Computed values

r²SCAN predicts that Ca2MgRh3 [P63/mmc] has a field gradient Vzz (Ca) of -0.10 ×10²¹ V/m², a field gradient's asymmetry (Ca) of 0.00, a quadrupole coupling size (Ca) of 0.103 MHz, a highest NQR line (Ca) of 0.022 MHz, a field gradient Vzz (Mg) of -2.35 ×10²¹ V/m² and a field gradient's asymmetry (Mg) of 0.00. r2SCAN+rVV10 gives TlCdBr3 [Pnma] a bulk modulus of 27 GPa. r²SCAN predicts that Y2NiPdGa4 [Amm2] has a states at the Fermi level of 0.39 per eV per atom. r²SCAN gives ZrTaIr2 [Amm2] a resistivity times mean free path along worst axis of 25.6 ×10⁻¹⁶ Ω m². r2SCAN+U predicts that Li4Fe3Nb2V3O16 [P1] has a formation energy of -2.40 eV/atom. r²SCAN predicts that Hf3Bi [Cmcm] has a reflectance (450 nm) of 49 %, a reflectance (550 nm) of 51 %, a reflectance (633 nm) of 52 % and a reflectance (650 nm) of 52 %. r²SCAN predicts that CuPtS2 [Pmna] has a colour CIELAB (L*) of 67, a colour CIELAB (a*) of -3, a colour CIELAB (b*) of 8 and a colour CIELAB (C*) of 9. r²SCAN predicts that La3BeVS7 [P63] has an elastic constant (C11) of 98.0 GPa, an elastic constant (C12) of 44.2 GPa, an elastic constant (C13) of 40.4 GPa, an elastic constant (C33) of 90.1 GPa and an elastic constant (C44) of 34.5 GPa. r2SCAN+rVV10 gives C13H13N5O [P-1] a volume of 8.6 Å³/atom. r²SCAN gives W4Ni2C [Fd-3m] (remark: metallic, and in good metals electrons carry most of the heat) a bulk over shear modulus of 2.13, a longitudinal sound speed of 5.76 km/s, a transverse sound speed of 3.09 km/s, a mean sound speed of 3.45 km/s, a Debye temperature of 441 K and a minimum lattice thermal conductivity of 1.2 W/(m K). r2SCAN+rVV10 predicts that C15H10KNO5 [P21] has a bulk modulus of 24 GPa. r²SCAN predicts that Hf2Cu5Zn5 [Pmmm] has an absorption of a small sphere in water (400 to 700 nm) of 21 μm²/μm³ and an absorption of a small sphere in water (700 to 1350 nm) of 4.6 μm²/μm³.